Computed values

TaWSe2Te2 (P3m1, no. 156)
functional: rev-vdW-DF2
average DOS within approximately ±0.2 eV of the Fermi level: 0.516 states/eV per atom